Computed values

According to WC, W12Al2Nb [I4/m, No. 87] has a computed bandgap energy of 0.00 eV.
According to MACE-MPA-0 (machine-learned potential), an oxygen-on-nitrogen substitution in pyrite-type PdN2 (1 in 32) has a substitution energy E_sub of -0.72 eV.
At the HSE06 hybrid DFT level, the CsClF6(11-20) surface [R-3m, No. 166] (11.4 Å film) shows an E_vac − E_CBM of 4.45 eV.
At the BEEF-vdW level, a gold-on-titanium substitution in MoSi2-type PdTi2 (1 in 18) shows a substitution energy E_sub of 0.50 eV.